Computed values

formula, case, functional, remark, relative contribution of the named vibration to the band [%]
adsorbate-free Cu(111), "band of the skeletal bend at C bonded to Mo and O (mixed with the skeletal bend at Mo bonded to five C and four Cu; the 3rd highest in wavenumber of 3 such; 3 modes per cell) at the reacting site after the step Mo(CO)6 → Mo(CO)5* + CO*, 0.9 nm² surface cell", r2SCAN+rVV10, the product may have lower forms, 73